Na on In's site in ZnInGaO4 in R3m (ordered model, charge -2, no free-carrier scattering, 1e20 defects/cm³, 300 K, relaxation-time approximation) was studied in r2SCAN + T-matrix and Boltzmann transport (remark: this method missed its lab check on dopants that give free carriers; the defect's scattering is probably a little low; the change in the bonds probably reaches beyond the atoms calculated; the real, disordered material conducts heat much less well), where its phonon mean free path (below which 50% of the heat is carried) equals 190 nm.